Q: What does transition-state theory on optB88-vdW//r²SCAN+rVV10 give for the reaction O-H* + ZnEt2 → O-ZnEt* + C2H6 (ZnEt2 = diethylzinc) at a full inhibitor layer of aniline (bound by aniline + OH* → C6H6N* + H2O; 4.2 per nm²) on amorphous HfO2 with 6.7 OH per nm² (1.19 nm² cell, gas at 10 Pa) (remark: not checked against measurements; one patch of a glass that a learned potential made; with estimated vibrations)?
A: The Arrhenius activation energy of the reaction from the adsorbed state (250 °C) is 1.28 eV, the log10 of the rate constant of the reaction from the adsorbed state in s⁻¹ (250 °C) is -1.3, the log10 of the reverse rate constant in s⁻¹ (250 °C) is -5.6 and the log10 of the reaction probability per collision (250 °C) is -12.7.